Formula  Space group  Case  Functional  Chemical isomer shift of Ru relative to ruthenium metal [mm/s]  Quadrupolar coupling constant at the Ru nucleus [mm/s]  Vzz(Ru) [×10²¹ V/m²]  EFG asymmetry parameter η at the Ru site
RuFe2Mn2  C2/m  99Ru Mössbauer spectrum  r2SCAN  -0.07  0.28  3.61  0.43